Simulation summary

HSE06 hybrid DFT run on K3Ag3P2 [R-3m] finished: calculated lowest direct bandgap = 1.80 eV